Q: What does PBEsol give for SrEuMg4Sb4 [P2/m]?
A: The bulk modulus is 42 GPa.

Task: estimate the MACE-MPA-0 (machine-learned potential) result for Ir$_2$Ni$_2$GeSi [P$\bar{6}$m2].
Answer: bulk modulus 263 GPa